Co6SiBi4 (P6_3/mmc)
functional: DFT-PBE
magnetic moment per atom: 0.00 μ_B/atom

rocksalt TaC
functional: DFT-PBE
electronic density of states near the Fermi level (within about 0.2 eV): 0.320 states/eV per atom
mean Fermi speed: 9.473 10⁵ m/s

SiTeO4 (Cmmm), pressurized to 20 GPa
functional: PET-OMAD-S+D3(BJ) (machine-learned potential)
volume: 10.1 A^3/atom

MnBiSbTe4, two-dimensional structure
functional: rSCAN
IP: 4.93 eV

GeSi5 (C2/m)
functional: GFN1-xTB (tight binding)
volume: 22.4 A^3/atom

ZrSi4C3Ge2 (R3m), pressurized to 8 GPa
functional: DFT (LDA)
volume: 13.8 A^3/atom

TiWO5 (Pmn2_1), [010] axis strained uniaxially by +2%
functional: DFT (r2SCAN)
E(ε) − E(0): 2.430 meV per atom
uniaxial stress σ (positive in tension): 2.711 GPa

Cr4S3OBr4, two-dimensional structure, isotropic in-plane strain of +1%
functional: PBE+U
largest local magnetic moment (spin contribution): 3.224 Bohr magnetons